rVV10 gives a neutral In-on-Ga antisite defect (site 2 of 5) in ordered In₀.₃₇₅Ga₀.₆₂₅Se₀.₇₅S₀.₂₅ in No. 6 (32-atom simulation cell, with respect to the elemental phases) a formation energy of 0.21 eV.
PBEsol predicts that a neutral Co-on-Ge antisite defect in yttrium cobalt germanide (Y₂Co₃Ge) in No. 194 (36-atom simulation cell, with respect to the elemental phases) (remark: doubtful: the cells may be in different spin or electronic states, so their differences needn't come from the stated change) has a formation energy of 1.76 eV.
LDA predicts that a neutral Sb-on-Fe antisite defect in skutterudite Fe₄BaSb₁₂ (34-atom simulation cell, with respect to the elemental phases) (remark: doubtful: it includes the strain energy of another functional's geometry) has a formation energy of 1.00 eV.
PBEsol+SOC gives a neutral vacant U site in uranium rhenium silicide (U₄Re₇Si₆) in No. 229 (34-atom simulation cell, with respect to the elemental phases) (remark: doubtful: it includes the strain energy of another functional's geometry) a formation energy of 4.18 eV.
SevenNet-0 (machine-learned potential) gives a neutral vacant Sr site (site 4 of 4) in Sr₃Mg₂ intermetallic in No. 123 (Mg-rich environment, 40 atoms per supercell) a formation energy of 0.72 eV.
PBEsol gives a neutral vacant N site (site 1 of 3) in Ga₆N₅P in No. 146 (24-atom simulation cell, with respect to the elemental phases) (remark: doubtful) a formation energy of 2.96 eV.
PBEsol gives a neutral As-on-N antisite defect (next to 4 Al) in Al₄Ga₂N₃As₃ in No. 156 (36-atom simulation cell, with respect to the elemental phases) a formation energy of 1.06 eV.
PBEsol gives a neutral vacant Ta site (site 1 of 4) in tantalum niobium molybdenum carbide (Ta₄NbMoC₃) in No. 156 (36-atom simulation cell, with respect to the elemental phases) a formation energy of 5.27 eV.
HSE06 predicts that a neutral vacant O site (next to 2 Cu and 1 Hf) in copper indium hafnium oxide (CuInHfO₄) in No. 26 (28-atom simulation cell, with respect to the elemental phases) (remark: doubtful: it includes the strain energy of another functional's geometry) has a formation energy of 3.43 eV.
PET-OMat-S (machine-learned potential) gives a neutral N-on-C antisite defect (next to 3 Hf and 3 V) in VHf₅C₂N₄ in No. 156 (48-atom simulation cell, with respect to the elemental phases) a formation energy of -1.53 eV.
r2SCAN gives a neutral In vacancy (next to 2 S and 2 Se) in CuIn5S4Se4 in P-42m (28-atom cell, from the pure elements) a formation energy of 3.99 eV.
rev-vdW-DF2 gives a neutral vacant Zr site in ZrTaNb₂ intermetallic in No. 123 (32-atom simulation cell, with respect to the elemental phases) (remark: doubtful: it includes the strain energy of another functional's geometry) a formation energy of 2.73 eV.